Computed values

1. single rhodium adatom at an A-type step, with its square microfacet, on Au(111): transition-state theory on PBEsol with r2SCAN+rVV10's prefactor (remark: the same calculation in r2SCAN+rVV10 missed its lab check on barriers; the adatom is metastable, as it's lower once it enters or rearranges the surface) rate per path of hopping along the step's foot (25 °C) 0.035 s⁻¹, rate per path of hopping along the step's foot (100 °C) 23 s⁻¹, rate per path of hopping along the step's foot (250 °C) 38000 s⁻¹, rate per path of hopping along the step's foot (400 °C) 2.3e+06 s⁻¹
2. Zn monomer at a close-packed step on Ag(100): transition-state theory on r2SCAN+rVV10 (remark: this method missed its lab check on barriers) rate per path of hopping along the step's foot (25 °C) 1e+07 s⁻¹, rate per path of hopping along the step's foot (100 °C) 1.4e+08 s⁻¹, rate per path of hopping along the step's foot (250 °C) 2.5e+09 s⁻¹, rate per path of hopping along the step's foot (400 °C) 1.3e+10 s⁻¹
3. isolated Al adatom at an Mg-alloyed B-type step edge on Al(111) (Mg in alternate edge sites): transition-state theory on PBEsol with r2SCAN+rVV10's prefactor (remark: the same calculation in r2SCAN+rVV10 missed its lab check on barriers; the added element's arrangement is assumed) rate per path of hopping along the step's foot (25 °C) 23000 s⁻¹, rate per path of hopping along the step's foot (100 °C) 1.1e+06 s⁻¹, rate per path of hopping along the step's foot (250 °C) 8.2e+07 s⁻¹, rate per path of hopping along the step's foot (400 °C) 9.2e+08 s⁻¹
4. one adsorbed Zn atom at a B-type step (triangular, {111}-like step face) on Zn(0001): transition-state theory on r2SCAN+rVV10 (remark: this method missed its lab check on barriers) rate per path of hopping along the step's foot (25 °C) 5.1e+07 s⁻¹, rate per path of hopping along the step's foot (100 °C) 4.5e+08 s⁻¹, rate per path of hopping along the step's foot (250 °C) 5.3e+09 s⁻¹, rate per path of hopping along the step's foot (400 °C) 2.1e+10 s⁻¹